Computed values

| crystal | system | functional | remark | loss of infrared intensity per cell, expressed as that of a single line of equal height [km/mol] |
|---|---|---|---|---|
| amorphous InGaZnO$_4$ surface model (OH coverage = 6.9 nm⁻²) | loss peak (mostly the symmetric C-H stretch of CH2 bonded to C and Zn) in the infrared difference spectrum (after less before, reacting groups only, field normal to the surface, 20 cm-1 line width) of the step O-H* + O-ZnEt* → (O)2Zn* + C2H6 (earlier: ZnEt2 binds at O-H and loses Et as C2H6), 1.2 nm² surface cell | r2SCAN+rVV10 | not checked against measurements; one small patch, and a learned potential made the glass; the product may have lower forms | 11 |
| hydroxylated α-cristobalite SiO$_2$(101) (single silanols, 4.9 OH/nm²) | loss peak (mostly the bend of OH bonded to Hf and Si) in the infrared difference spectrum (after less before, reacting groups only, field normal to the surface, 20 cm-1 line width) of the step O-HfI3* + NH3 → O-HfI2(NH2)* + HI (earlier: HfI4 binds at O-H and loses I as HI), 1.6 nm² surface cell | r2SCAN+rVV10 | not checked against measurements; the product may have lower forms | 100 |